{"compound": "monoclinic In2Ga3Al3P8", "space_group": "Pm, #6", "system": "substitutional Cd impurity at the In site (site 1 of 2), 1 in 4", "method": "LDA", "remark": "doubtful: it includes the strain energy of another functional's geometry", "substitution energy [eV]": 1.00}
{"compound": "orthorhombic InGaBAs3", "space_group": "Imm2, #44", "system": "substitutional Sn impurity at the In site, 1 in 5", "method": "PBEsol", "substitution energy [eV]": 0.68}
{"compound": "monoclinic Sr3Ga2Al2", "space_group": "C2/m, #12", "system": "substitutional Zn impurity at the Al site, 1 in 8", "method": "HSE06", "substitution energy [eV]": 0.27}
{"compound": "tetragonal Cs2AgAuCl2Br4", "space_group": "I4/mmm, #139", "system": "substitutional Se impurity at the Cl site, 1 in 8", "method": "AM05", "remark": "doubtful: it includes the strain energy of another functional's geometry", "substitution energy [eV]": 2.19}
{"compound": "tetragonal BaAuAl2Ge", "space_group": "I4mm, #107", "system": "substitutional Si impurity at the Ge site, 1 in 5", "method": "PBEsol", "substitution energy [eV]": 0.21}
{"compound": "BGO (bismuth germanate)", "system": "substitutional Ag impurity at the Ge site, 1 in 6", "method": "HSE06", "remark": "doubtful: it includes the strain energy of another functional's geometry", "substitution energy [eV]": 9.13}
{"compound": "trigonal HfZrSn", "space_group": "P31m, #157", "system": "substitutional Na impurity at the Hf site, 1 in 9", "method": "PBEsol", "substitution energy [eV]": 1.57}
{"compound": "B2 PdCu", "space_group": "Pm-3m, #221", "system": "substitutional Lu impurity at the Pd site, 1 in 16", "method": "PET-OMat-S (machine-learned potential)", "substitution energy [eV]": -1.69}
{"compound": "PdNb2Te6", "system": "Mo substituting for Nb in a sheet, 1 in 6", "method": "PET-OMAD-S (machine-learned potential)", "substitution energy [eV]": 0.98}
{"compound": "stannite copper zinc germanium sulfide", "space_group": "I-42m, #121", "system": "substitutional Fe impurity at the Cu site, 1 in 10", "method": "PET-OMat-S+D3(BJ) (machine-learned potential)", "substitution energy [eV]": 0.48}
{"compound": "hexagonal TaMo3Se8", "space_group": "P-6m2, #187", "system": "substitutional Te impurity at the Se site (site 4 of 4), 1 in 24", "method": "rev-vdW-DF2", "substitution energy [eV]": 0.67}
{"compound": "monoclinic LSO", "space_group": "P2_1/c, #14", "system": "substitutional Se impurity at the O site (site 2 of 5), 1 in 20", "method": "vdW-DF", "remark": "doubtful: it includes the strain energy of another functional's geometry", "substitution energy [eV]": 4.78}
{"compound": "D022 NbPd3", "space_group": "I4/mmm, #139", "system": "substitutional Zr impurity at the Pd site (site 1 of 2), 1 in 27", "method": "r2SCAN+SOC", "substitution energy [eV]": 0.56}
{"compound": "Au2InSn3", "space_group": "P-6m2", "system": "Zn substituting for Au (next to 1 Au, 1 In and 6 Sn), 1 in 12", "method": "PBEsol", "remark": "doubtful", "substitution energy [eV]": 0.35}
{"compound": "tetragonal LiCd2InTe4", "space_group": "I-42m, #121", "system": "substitutional Mg impurity at the In site, 1 in 4", "method": "PBEsol+D3", "substitution energy [eV]": 0.09}
{"compound": "In3GaPAs3", "space_group": "P3m1", "system": "Si substituting for As (next to 3 Ga and 1 In), 1 in 12", "method": "r2SCAN+D3(BJ)+SOC", "remark": "doubtful: it includes the strain energy of another functional's geometry", "substitution energy [eV]": 1.50}
{"compound": "Pb2SnSe2Te", "space_group": "P3m1", "system": "Bi substituting for Sn, 1 in 4", "method": "r2SCAN", "substitution energy [eV]": 0.71}
{"compound": "triclinic Sc8Hf2Zr", "space_group": "P-1, #2", "system": "substitutional Ti impurity at the Sc site (next to 2 Hf, 9 Sc and 1 Zr), 1 in 24", "method": "SOGGA11", "remark": "doubtful: it includes the strain energy of another functional's geometry", "substitution energy [eV]": 0.24}
{"compound": "NbIrCu4", "space_group": "F-43m", "system": "Ru substituting for Cu, 1 in 16", "method": "HSE06", "remark": "doubtful: it includes the strain energy of another functional's geometry", "substitution energy [eV]": 1.24}
{"compound": "BaAg3Sn", "space_group": "I4mm", "system": "Cd substituting for Ag (5-fold site), 1 in 15", "method": "r2SCAN", "substitution energy [eV]": -0.32}
{"compound": "cubic V6RhGa", "space_group": "Pm-3, #200", "system": "substitutional Ag impurity at the Rh site, 1 in 4", "method": "TM", "remark": "doubtful: it includes the strain energy of another functional's geometry", "substitution energy [eV]": 2.56}
{"compound": "hexagonal barium nickelate", "space_group": "P6_3mc, #186", "system": "substitutional Cd impurity at the Ni site, 1 in 6", "method": "HSE06", "substitution energy [eV]": 4.14}
{"compound": "GaBPAs", "space_group": "R3m", "system": "Zn substituting for Ga, under -1.2% of biaxial strain in the (0001) plane (on the ordered crystal's own axes), 1 in 7", "method": "LDA", "remark": "doubtful: it includes the strain energy of another functional's geometry", "substitution energy [eV]": 0.64}
{"compound": "InAl5", "space_group": "P4/mmm", "system": "Zn substituting for Al (site 1 of 3), 1 in 20", "method": "PBEsol", "remark": "doubtful: the k-mesh, or the interpolation on it, may be too coarse", "substitution energy [eV]": 0.02}